Al8N4P2SbAs (space group Pm)
functional: DFT-HSE06
remark: doubtful: it includes the strain energy of another functional's geometry
energy of mixing from Al4N2PAs and Al4N2PSb in the R3m structure: 61.91 meV/atom

Pb3SnCa2Sr2Te8 (space group C2/m)
functional: DFT-r2SCAN
formation energy: -1.18 eV per atom

Cs3Cl2Br (space group P-3m1), (10-10) surface, 8.6 Å film
functional: DFT-PBEsol
ionization energy: 5.17 eV

ZrO2 (zirconia) (space group C2/m), (010) slab, 10.4 Å thick
functional: DFT-r2SCAN
ionization energy: 5.89 eV

Pd4Mg8Ca (space group C2/m), substitutional Zr on the Ca site (ZrCa), substituted fraction x = 1/4
functional: DFT-r2SCAN
density of states within about 0.4 eV of the Fermi level: 0.444 states/eV per atom

AgPt4(110) surface (space group I4/m), 13.3 Å thick
functional: vdW-DF3-opt2
density of states within about 0.2 eV of the Fermi level: 1.481 states/eV per atom

Au6NiMg (space group P4/mmm), substitutional Co on the Ni site (CoNi), substituted fraction x = 1/4
functional: DFT-PBEsol
density of states within about 0.4 eV of the Fermi level: 0.566 states/eV per atom
spin polarisation near the Fermi level: -17.49 %
net spin moment of the cell: 1.535 μB
largest spin moment on one atom: 1.771 μB

Al2PtIrMg4 (space group P-6m2), substitutional Mn on the Mg site (MnMg) (next to 3 Al, 3 Ir, 4 Mg and 1 Pt), substituted fraction x = 1/16
functional: DFT-r2SCAN
density of states within about 0.4 eV of the Fermi level: 0.418 states/eV per atom
spin polarisation near the Fermi level: 2.44 %
net spin moment of the cell: 3.579 μB
largest spin moment on one atom: 4.117 μB

ordered Mg0.375Zn0.625O (space group R3m), neutral Zn monovacancy (VZn) (site 4 of 5), cell size N_atoms = 48
functional: optB86b-vdW
remark: doubtful: the moment doesn't fit the electron count, so bands are partly filled on this k-mesh
net spin moment of the cell: 1.751 μB
largest spin moment on one atom: 0.304 μB

In2PdLa3Mg3(10-10) surface (space group P-62m), 6.6 Å thick
functional: BEEF-vdW
work function: 2.96 eV

CoFeSb4 (space group P2/m)
functional: HSEsol
density of states within about 0.2 eV of the Fermi level: 0.113 states/eV per atom
spin polarisation near the Fermi level: 20.73 %
largest spin moment on one atom: 1.294 μB

YScCu2O2Te2 (space group P4mm)
functional: DFT-r2SCAN
hole mass (harmonic mean over directions): 0.468 m_e

Zr2HfSe3Te3, substitutional Sb on the Te site (SbTe) (site 3 of 3) in a sheet, substituted fraction x = 1/9
functional: optB88-vdW
remark: doubtful
work function: 5.32 eV

CuAsSe2, (100) slab, film thickness ~8 Å, plane indexed on the ordered lattice, P replacing the outermost As atoms
functional: DFT-HSE06
calculated smallest direct gap: 1.146 eV

SbSeCl (space group R-3m), sheet, 1 layer
functional: r2SCAN+D4
cleavage energy: 0.20 J/m²

AuCuRb2Cl2Br4 (space group I4/mmm)
functional: DFT-HSE06
calculated widest gap near the Fermi level: 2.136 eV
calculated gap between filled and empty levels: 1.226 eV

Ga3Al5As4Sb4 (space group R3m)
functional: DFT-r2SCAN
lattice constant a: 4.188 Å
lattice constant c: 82.21 Å

GaIr3Y2 (space group P63/mmc)
functional: r2SCAN+SOC
density of states within about 0.4 eV of the Fermi level: 0.637 states/eV per atom

CoFe5Mn2 (space group P-6m2)
functional: DFT-PBEsol
density of states within about 0.2 eV of the Fermi level: 1.289 states/eV per atom
spin polarisation near the Fermi level: 1.98 %
shear modulus (Hill average): 187.4 GPa
Young's modulus (Hill average): 465.1 GPa
elastic constant C11: 553.4 GPa
elastic constant C12: 188.0 GPa

BiLi2NaO4 (space group Fmmm)
functional: RPA@r2SCAN
energy of mixing from Li3BiO4 and Na3BiO4 in the I4/mmm structure: 13.02 meV/atom

SnAu2BaS4(010) surface (space group I222), 11.5 Å thick
functional: HISS
electron affinity: 4.05 eV

Pb2YSbO6 (space group C2/m)
functional: EV93
calculated widest gap near the Fermi level: 2.714 eV
calculated gap between filled and empty levels: 2.714 eV

Pt2GeBi (space group Pbcm), (010) surface, 10.9 Å film
functional: DFT-PBEsol
density of states within about 0.2 eV of the Fermi level: 0.489 states/eV per atom

ilmenite-type ZnSiO3 (space group R-3)
functional: r2SCAN+rVV10
calculated widest gap near the Fermi level: 4.776 eV
calculated gap between filled and empty levels: 4.776 eV